(NH4)2ThW6(S2)6(S6)S2Br8Cl6 (P-1) by HSE06+D3 -> magnetic moment 0.00 μB/atom
rhombohedral Ba4O3 (R-3m) by r2SCAN+rVV10 -> formation energy per atom -2.38 eV/atom
cubic Cu3Ge2Nb2O12 (Pn-3), (111) slab by r2SCAN+U -> E_surf 1.48 J/m²
cubic Al3GaAs4 (P-43m) by r2SCAN+rVV10 -> shear modulus 45 GPa, elastic modulus (E) 113 GPa